| compound | space group | theory | result |
|---|---|---|---|
| CoLaSrY<sub>2</sub> | P4/mmm, No. 123 | r²SCAN | 5d orbital population per La atom (occupied states) 2.7; band center ε_5d − E<sub>F</sub> of occupied La states -1.44 eV; 4f orbital population per La atom (occupied states) 0.2; band center ε_4f − E<sub>F</sub> of occupied La states -1.14 eV; 4d orbital population per Y atom (occupied states) 1.9; band center ε_4d − E<sub>F</sub> of occupied Y states -1.31 eV |
| Ga<sub>2</sub>Sc<sub>8</sub>Zn | C2/m, No. 12 | r²SCAN | 3d orbital population per Sc atom (occupied states) 1.9; band center ε_3d − E<sub>F</sub> of occupied Sc states -1.19 eV; 3d orbital population per Zn atom (occupied states) 9.9; band center ε_3d − E<sub>F</sub> of occupied Zn states -7.33 eV; 4s orbital population per Ga atom (occupied states) 1.3; band center ε_4s − E<sub>F</sub> of occupied Ga states -6.64 eV |
| C<sub>18</sub>H<sub>24</sub>N<sub>6</sub>O<sub>6</sub>S<sub>2</sub> | P-1, No. 2 | r²SCAN+rVV10 | 2p orbital population per N atom (occupied states) 4.2; N 2p-band center vs. VBM (occupied states) -5.47 eV; 3p orbital population per S atom (occupied states) 1.4; S 3p-band center vs. VBM (occupied states) -6.76 eV |
| RhAgZn2 | P4/mmm | r²SCAN | 4d orbital population per Rh atom (occupied states) 8.8; band center ε_4d − E<sub>F</sub> of occupied Rh states -2.28 eV; 4d orbital population per Ag atom (occupied states) 9.8; band center ε_4d − E<sub>F</sub> of occupied Ag states -5.66 eV; 3d orbital population per Zn atom (occupied states) 10; band center ε_3d − E<sub>F</sub> of occupied Zn states -7.62 eV |
| Hf2TiPd4As4 | Pm | r²SCAN | 4s orbital population per As atom (occupied states) 1.5; band center ε_4s − E<sub>F</sub> of occupied As states -12.12 eV; 4p orbital population per As atom (occupied states) 3.7; band center ε_4p − E<sub>F</sub> of occupied As states -4.21 eV |
| GeO<sub>6</sub>SeSr | P-31c, No. 163 | r²SCAN | 4s orbital population per Ge atom (occupied states) 0.6; Ge 4s-band center vs. VBM (occupied states) -7.33 eV; 4p orbital population per Ge atom (occupied states) 1.0; Ge 4p-band center vs. VBM (occupied states) -4.24 eV; 4p orbital population per Se atom (occupied states) 1.4; Se 4p-band center vs. VBM (occupied states) -5.81 eV |
| As<sub>4</sub>Au<sub>3</sub>Ba<sub>2</sub>Mg | P-4m2, No. 115 | r²SCAN | 5p orbital population per Ba atom (occupied states) 6.0; band center ε_5p − E<sub>F</sub> of occupied Ba states -13.90 eV; 5d orbital population per Au atom (occupied states) 9.7; band center ε_5d − E<sub>F</sub> of occupied Au states -4.87 eV; 4s orbital population per As atom (occupied states) 1.8; band center ε_4s − E<sub>F</sub> of occupied As states -11.04 eV |
| Na<sub>2</sub>NbO<sub>4</sub>Rb | I-42m, No. 121 | r²SCAN | 4p orbital population per Rb atom (occupied states) 6.0; Rb 4p-band center vs. VBM (occupied states) -8.46 eV; 4d orbital population per Nb atom (occupied states) 2.7; Nb 4d-band center vs. VBM (occupied states) -2.15 eV; 2p orbital population per O atom (occupied states) 5.0; O 2p-band center vs. VBM (occupied states) -0.99 eV |
| ordered Cu<sub>7</sub>Ge<sub>0.5</sub>Si<sub>0.5</sub> | Amm2, No. 38 | r²SCAN | 3p orbital population per Si atom (occupied states) 3.2; band center ε_3p − E<sub>F</sub> of occupied Si states -4.91 eV |
| BaFe<sub>4</sub>LuO<sub>7</sub> | P2<sub>1</sub>, No. 4 | r²SCAN+U | 5p orbital population per Ba atom (occupied states) 5.9; Ba 5p-band center vs. VBM (occupied states) -12.61 eV; 5d orbital population per Lu atom (occupied states) 1.2; Lu 5d-band center vs. VBM (occupied states) -4.39 eV; 4f orbital population per Lu atom (occupied states) 14; Lu 4f-band center vs. VBM (occupied states) -3.22 eV |
| O<sub>11</sub>PuTa<sub>4</sub> | P6<sub>3</sub>22, No. 182 | r²SCAN+U | 6d orbital population per Pu atom (occupied states) 1.0; band center ε_6d − E<sub>F</sub> of occupied Pu states -6.94 eV; 5f orbital population per Pu atom (occupied states) 5.4; band center ε_5f − E<sub>F</sub> of occupied Pu states -1.90 eV; 5d orbital population per Ta atom (occupied states) 2.4; band center ε_5d − E<sub>F</sub> of occupied Ta states -7.61 eV |
| As<sub>2</sub>Cs<sub>3</sub>Sc | Ibam, No. 72 | r²SCAN+rVV10 | 5p orbital population per Cs atom (occupied states) 5.9; Cs 5p-band center vs. VBM (occupied states) -9.84 eV; 3d orbital population per Sc atom (occupied states) 1.7; 4s orbital population per As atom (occupied states) 1.7; As 4s-band center vs. VBM (occupied states) -9.18 eV; 4p orbital population per As atom (occupied states) 4.5 |
| As<sub>2</sub>CuHf | P4/nmm, No. 129 | r²SCAN | 4p orbital population per As atom (occupied states) 3.7; band center ε_4p − E<sub>F</sub> of occupied As states -4.74 eV |
| HfPt<sub>2</sub>Sn<sub>2</sub>Zr | Pm, No. 6 | r²SCAN | 5d orbital population per Hf atom (occupied states) 2.9; Hf 5d-band center vs. VBM (occupied states) -2.43 eV; 4d orbital population per Zr atom (occupied states) 3.0; Zr 4d-band center vs. VBM (occupied states) -2.26 eV; 5d orbital population per Pt atom (occupied states) 8.9; Pt 5d-band center vs. VBM (occupied states) -3.98 eV |
| InPt<sub>2</sub>Rh | P4/mmm, No. 123 | r²SCAN | 5p orbital population per In atom (occupied states) 2.0; band center ε_5p − E<sub>F</sub> of occupied In states -4.41 eV |
| C<sub>5</sub>H<sub>4</sub>O<sub>3</sub>N<sub>2</sub> | Cmc2<sub>1</sub>, No. 36 | r²SCAN+rVV10 | 2p orbital population per N atom (occupied states) 3.8; N 2p-band center vs. VBM (occupied states) -6.20 eV |
| Rh<sub>2</sub>Si<sub>4</sub>Zr<sub>3</sub> | C2/m, No. 12 | r²SCAN | 4d orbital population per Zr atom (occupied states) 3.1; band center ε_4d − E<sub>F</sub> of occupied Zr states -2.59 eV; 4d orbital population per Rh atom (occupied states) 8.4; band center ε_4d − E<sub>F</sub> of occupied Rh states -3.49 eV; 3p orbital population per Si atom (occupied states) 2.9; band center ε_3p − E<sub>F</sub> of occupied Si states -3.93 eV |
| Ba2Pt2Sn | C2/c | r²SCAN | 5p orbital population per Ba atom (occupied states) 6.0; band center ε_5p − E<sub>F</sub> of occupied Ba states -13.86 eV; 5d orbital population per Pt atom (occupied states) 9.3; band center ε_5d − E<sub>F</sub> of occupied Pt states -3.05 eV; 5s orbital population per Sn atom (occupied states) 1.7; band center ε_5s − E<sub>F</sub> of occupied Sn states -7.45 eV |
| Pb3GaCl7 | C2/m | r²SCAN+rVV10 | 4s orbital population per Ga atom (occupied states) 2.0; Ga 4s-band center vs. VBM (occupied states) -2.92 eV; 4p orbital population per Ga atom (occupied states) 0.7; 6s orbital population per Pb atom (occupied states) 2.0; Pb 6s-band center vs. VBM (occupied states) -5.95 eV; 6p orbital population per Pb atom (occupied states) 1.2 |
| LaNiPRhSn | P4/nmm, No. 129 | r²SCAN | 5d orbital population per La atom (occupied states) 2.2; band center ε_5d − E<sub>F</sub> of occupied La states -2.80 eV; 4f orbital population per La atom (occupied states) 0.2; band center ε_4f − E<sub>F</sub> of occupied La states -1.92 eV; 3d orbital population per Ni atom (occupied states) 8.9; band center ε_3d − E<sub>F</sub> of occupied Ni states -1.83 eV |
| F<sub>8</sub>SnY<sub>2</sub> | C2/m, No. 12 | r²SCAN | 2p orbital population per F atom (occupied states) 5.6; F 2p-band center vs. VBM (occupied states) -3.95 eV |
| As<sub>3</sub>S<sub>4</sub>Sc<sub>8</sub>Se | R-3m, No. 166 | r²SCAN | 4p orbital population per Se atom (occupied states) 4.8; band center ε_4p − E<sub>F</sub> of occupied Se states -4.93 eV; 3p orbital population per S atom (occupied states) 4.8; band center ε_3p − E<sub>F</sub> of occupied S states -5.51 eV |
| F<sub>2</sub>O<sub>4</sub>Rb<sub>5</sub>Ru | Amm2, No. 38 | r²SCAN | 2p orbital population per F atom (occupied states) 5.8; F 2p-band center vs. VBM (occupied states) -4.87 eV |
| C<sub>2</sub>H<sub>6</sub>KN<sub>4</sub>O<sub>4</sub>P | Fdd2, No. 43 | r²SCAN+rVV10 | 3p orbital population per K atom (occupied states) 6.0; K 3p-band center vs. VBM (occupied states) -11.26 eV; 2p orbital population per C atom (occupied states) 1.7; C 2p-band center vs. VBM (occupied states) -5.81 eV; 3p orbital population per P atom (occupied states) 1.3; P 3p-band center vs. VBM (occupied states) -5.89 eV |